r2SCAN+U gives orthorhombic manganese uranate (Cmmm) a mean surface energy of the equilibrium shape of 0.75 J/m², a share of the equilibrium shape on its main form of face of 40 %, a flatness of the equilibrium shape of 1.57, an elongation of the equilibrium shape of 1.06, a sphericity of the equilibrium shape of 0.87 and a formation energy of a 5 nm particle of -2.904 eV per atom.
r2SCAN+rVV10 gives AlB2-type TaB2 (P6/mmm) (face: (0 0 1)) a mean surface energy of the equilibrium shape of 1.85 J/m², a flatness of the equilibrium shape of 1.05, an elongation of the equilibrium shape of 1, a sphericity of the equilibrium shape of 0.88, a formation energy of a 5 nm particle of -0.556 eV per atom and a share of the equilibrium shape on {0001} of 0.0 %.